Computed values

Crystal & Space group & Theory & Result \\
\hline
nickel trichloride (NiCl₃) & Fdd2, no. 43 & DFT-PBE & formation enthalpy -0.52 eV/atom \\
H4S3Br2 & C2 & rev-vdW-DF2 & volume 20.0 Å3/atom \\
lutetium iridium beryllium silicide (LuIrBeSi₂) & I-4m2, no. 119 & DFT-PBE & volume 15.1 Å3/atom \\
Lu2Zr3O9 & P1 & DFT-r2SCAN & volume 12.3 Å3/atom \\
magnesium molybdenum sulfide (MgMo₃S₄) & P-1, no. 2 & DFT-r2SCAN & shear modulus G 50 GPa; Young's modulus E 127 GPa \\
lithium hexafluorotantalate (LiTaF₆) & Fm-3m, no. 225 & DFT-HSE06 & total magnetic moment per atom 0.00 Bohr magnetons per atom \\
sodium bismuth technetium oxide (NaBiTc₂O₆) & R32, no. 155 & DFT-HSE06 & calculated band gap Eg 2.22 eV \\
strontium platinum germanide (SrPt₂Ge₂) & P4/nmm, no. 129 & the RPA on formation and cohesion (on PBEsol's orbitals) & E_f (RPA) -0.78 eV/atom \\
cesium mercury cadmium phosphide (Cs₃HgCd₂P₃) & Pmmn, no. 59 & r²SCAN+rVV10 & B0 28 GPa \\
Al2 Mg2 Se3 Te2 & P-3m1, no. 164 & HSE06+D3 & formation enthalpy -1.02 eV/atom \\
Be4 C1 Ca1 N2 & R-3m, no. 166 & DFT-r2SCAN & ρ 2.94 g/cm^3; E_compound − E_competing phases 60 meV atom⁻¹; E_coh 5.15 eV/atom \\
inverse Heusler TiFe₂Co & - & DFT-r2SCAN & formation enthalpy -0.21 eV/atom \\
barium copper phosphide (Ba₂Cu₅P₇) & P-4m2, no. 115 & DFT-r2SCAN & volume 19.0 Å3/atom \\
As2 Ba8 Mn2 O7 & R-3m, no. 166 & DFT-r2SCAN & total magnetic moment per atom 0.00 Bohr magnetons per atom \\
RbMn4AsSe3 & Amm2 & r²SCAN+rVV10 & ρ 4.16 g/cm^3; E_compound − E_competing phases 41 meV atom⁻¹; E_coh 3.75 eV/atom \\
cesium beryllium aluminum fluoride (CsBeAlF₆) & P2₁/m, no. 11 & DFT-r2SCAN & volume 14.8 Å3/atom \\